| formula | system | functional | remark | computed intrinsic band gap of the host material [eV] |
|---|---|---|---|---|
| P-substituted SiGe (F-43m, 3.7% P occupancy on the Si site, 8.7×10²⁰ cm⁻³) | non-SOC calculation, ordered alloy host at its undoped r2SCAN lattice constants, periodic neutral impurity array | LAK on r²SCAN geometries | not checked against measurements | 1.111 |
| In₂O₃ (cubic, Ia-3) with 6.25% Tl occupancy of the In sublattice (1.9×10²¹ cm⁻³) | neutral impurity under periodic boundary conditions, site surrounded by 6 O, site-symmetry group 2, cell held at the undoped r2SCAN lattice, without spin-orbit coupling | r²SCAN | not checked against measurements | 1.647 |
| SiC (polytype 4H, P63mc) with 3.8×10²⁰ cm⁻³ of As impurities at 0.781% occupancy of the C sublattice | periodically repeated neutral dopants, h site coordinated by 4 Si, r2SCAN lattice constants of the pristine host, site symmetry 3m, no SOC | LAK on r²SCAN geometries | not checked against measurements | 3.008 |
| hexagonal SiC (4H, P6₃mc) with 3.0×10²¹ In atoms/cm³ occupying 6.25% of the C positions | periodically repeated neutral dopants, h site coordinated by 4 Si, r2SCAN lattice constants of the pristine host, site symmetry 3m, no SOC | r²SCAN | not checked against measurements | 2.605 |
| β-Ga₂O₃ (C2/m) with substitutional B_Ga at a concentration of 3.2×10²¹ cm⁻³ (8.33% of Ga sites) | dopants: neutral and periodic, site neighbors: 4 O, lattice: undoped r2SCAN, SOC: off | r²SCAN | not checked against measurements | 2.965 |